First-principles data

## HCOOH* → HCO* + OH* on CH2CHCHCH2-precovered Mo(110) (1.8 CH2CHCHCH2/nm²), 1.12 nm² cell
rev-vdW-DF2 results
remark: the layer has a lower arrangement that the search missed
d(C–O) at the transition state for the bond being cleaved: 1.87 Å
magnitude of the imaginary vibrational wavenumber at the saddle point, slab kept rigid: 388 cm⁻¹
net adsorbate charge at the transition state from Bader analysis: -1.19 e
ZPE correction to E_a,fwd: -0.06 eV